Computed values

[PBE0-D3(BJ) on r2SCAN+rVV10 geometries] densified amorphous SiO2 network, one CO molecule (remark: not checked against measurements; the glass is a bond-switching model): median percolation barrier for permeation through 5 glass cells, each measured from the free gas = 1.94 eV, migration barrier from the lowest-energy site to the highest saddle point on the most favorable path through the glass, median across 5 simulation cells = 1.97 eV